First-principles data

According to DFT-PBEsol, Ti4Fe5Ga (P4/mmm) has an enthalpy of formation of -0.4 eV per atom.